Relaxed structures from a DFT study of Mo(CH2CHCH2)Cp(CO)2 adsorbed on Mo(111)

They can include metastable forms and reference structures, such as a clean host or a free molecule. Learned potentials proposed many of the starting structures, and made any amorphous part.

A slab (C10H10Mo109O2), relaxed in rev-vdW-DF2 with the first 54 atoms held:
131
Lattice="13.3588 0 0 -6.6794 11.5691 0 0 0 27.5" pbc="T T F"
Mo 0 2.571 6
Mo 4.453 2.571 6
Mo 8.906 2.571 6
Mo -2.226 6.427 6
Mo 2.227 6.427 6
Mo 6.679 6.427 6
Mo -4.453 10.284 6
Mo 0 10.284 6
Mo 4.453 10.284 6
Mo 2.227 1.286 6.909
Mo 6.679 1.286 6.909
Mo 11.132 1.286 6.909
Mo 0 5.142 6.909
Mo 4.453 5.142 6.909
Mo 8.906 5.142 6.909
Mo -2.226 8.998 6.909
Mo 2.226 8.998 6.909
Mo 6.679 8.998 6.909
Mo 0 0 7.818
Mo 4.453 0 7.818
Mo 8.906 0 7.818
Mo -2.227 3.856 7.818
Mo 2.226 3.856 7.818
Mo 6.679 3.856 7.818
Mo -4.453 7.713 7.818
Mo 0 7.713 7.818
Mo 4.453 7.713 7.818
Mo 0 2.571 8.727
Mo 4.453 2.571 8.727
Mo 8.906 2.571 8.727
Mo -2.226 6.427 8.727
Mo 2.227 6.427 8.727
Mo 6.679 6.427 8.727
Mo -4.453 10.284 8.727
Mo 0 10.284 8.727
Mo 4.453 10.284 8.727
Mo 2.227 1.286 9.636
Mo 6.679 1.286 9.636
Mo 11.132 1.286 9.636
Mo 0 5.142 9.636
Mo 4.453 5.142 9.636
Mo 8.906 5.142 9.636
Mo -2.226 8.998 9.636
Mo 2.226 8.998 9.636
Mo 6.679 8.998 9.636
Mo 0 0 10.545
Mo 4.453 0 10.545
Mo 8.906 0 10.545
Mo -2.227 3.856 10.545
Mo 2.226 3.856 10.545
Mo 6.679 3.856 10.545
Mo -4.453 7.713 10.545
Mo 0 7.713 10.545
Mo 4.453 7.713 10.545
Mo 2.226 6.424 11.444
Mo 0 2.571 11.46
Mo 4.448 2.559 11.465
Mo 8.899 2.573 11.467
Mo -2.23 6.438 11.47
Mo 6.694 6.429 11.455
Mo -4.452 10.286 11.488
Mo -0.015 10.277 11.473
Mo 4.455 10.291 11.46
Mo 6.697 9.002 12.339
Mo 2.211 1.281 12.384
Mo 6.673 1.267 12.399
Mo 11.119 1.29 12.393
Mo -0.004 5.141 12.381
Mo 4.46 5.134 12.363
Mo 8.913 5.149 12.391
Mo -2.243 8.995 12.4
Mo 2.233 8.992 12.385
Mo 4.474 7.721 13.236
Mo -0.001 0.002 13.282
Mo 6.684 3.842 13.296
Mo 2.224 3.859 13.284
Mo 11.125 3.866 13.298
Mo -4.429 7.746 13.336
Mo 0.002 7.709 13.294
Mo -2.26 11.536 13.335
Mo 2.216 11.555 13.298
Mo 4.472 2.544 14.221
Mo 2.279 6.429 14.202
Mo 6.695 6.405 14.172
Mo 4.461 10.276 14.236
Mo -0.024 2.554 14.259
Mo 8.892 2.58 14.267
Mo -2.242 6.425 14.26
Mo 0.006 10.268 14.251
Mo -4.466 10.288 14.39
Mo 6.644 1.251 15.044
Mo 11.076 1.306 15.017
Mo 0.012 5.147 14.998
Mo 4.468 5.143 14.98
Mo 8.899 5.165 15.04
Mo 2.274 8.943 15.018
Mo 6.617 8.972 15.011
Mo 2.19 1.415 15.065
Mo -2.122 8.965 15.195
Mo 6.663 3.841 15.741
Mo -2.224 3.862 15.744
Mo 2.217 11.553 15.732
Mo 2.228 3.96 15.751
Mo 0.12 7.65 15.786
Mo -2.256 11.536 15.834
Mo 6.573 11.558 15.828
Mo 4.497 7.607 15.855
Mo 8.749 7.655 15.925
C -4.67 11.227 16.394
O 2.783 0.646 17.001
C 6.563 8.188 17.008
C -1.15 8.652 17.339
C -2.375 9.482 17.357
H -3.435 7.648 17.5
O 5.637 7.467 17.57
H -0.228 9.201 17.62
Mo 7.745 9.717 17.605
C -3.622 8.755 17.824
H -1.256 7.693 17.889
H -2.241 10.475 17.853
H 12.574 0.635 18.191
C 6.443 11.369 18.649
H 4.922 9.718 18.658
H -3.571 8.556 18.915
C 5.896 10.088 18.966
H 1.75 0.713 19.183
C -5.616 11.444 19.258
C 6.856 9.375 19.748
C -5.374 10.224 19.93
H 6.738 8.361 20.121
H -4.468 9.974 20.475
